Computed values

hydroxylated m-HfO2(-111) with 2.3 terminal and 2.3 bridging OH groups per nm², band of the C-C stretch of CH bonded to two C (mixed with the bend of CH bonded to two C; the highest in wavenumber of 3 such; 2 modes per cell) at the reacting site after the step OH* + aniline → NHPh* + H2O, 1.3 nm² cell by r2SCAN+rVV10 (remark: such values missed their lab check in r2SCAN+rVV10; the product may have lower forms) => lowest harmonic frequency in the band 1599 cm^-1, harmonic wave number of the uppermost mode in the band 1624 cm^-1